DFT results

Sc4RuRh3 (I4/mmm) by r²SCAN → imaginary dielectric function ε_2 (interband only) at 3 eV 8.4, imaginary dielectric function ε_2 (interband only) at 5 eV 14
quaternary Heusler MnCoNiSn by r²SCAN → imaginary dielectric function ε_2 (interband only) at 0.5 eV 3.5, imaginary dielectric function ε_2 (interband only) at 0.75 eV 2.4, imaginary dielectric function ε_2 (interband only) at 1 eV 3.4, imaginary dielectric function ε_2 (interband only) at 1.25 eV 4.3, imaginary dielectric function ε_2 (interband only) at 1.5 eV 7.9, imaginary dielectric function ε_2 (interband only) at 2 eV 19
TiSb2 (titanium antimonide) (I4/mcm) by r²SCAN → imaginary dielectric function ε_2 (interband only) at 0.5 eV 36, imaginary dielectric function ε_2 (interband only) at 0.75 eV 28, imaginary dielectric function ε_2 (interband only) at 1 eV 24, imaginary dielectric function ε_2 (interband only) at 1.25 eV 27, imaginary dielectric function ε_2 (interband only) at 1.5 eV 27, imaginary dielectric function ε_2 (interband only) at 2 eV 33
LaRuGe (lanthanum ruthenium germanide) (P4/nmm) by r²SCAN → imaginary dielectric function ε_2 (interband only) at 3 eV 14, imaginary dielectric function ε_2 (interband only) at 5 eV 10